Calculated properties

compound & space group & functional & remark & DOS within ~0.4 eV of E$_{F}$ [states/eV per atom] \\
\hline
VCoGe & Pnma & PBEsol & doubtful: the average over energy may be far from the value at the Fermi level itself, and can even change the other way & 0.914 \\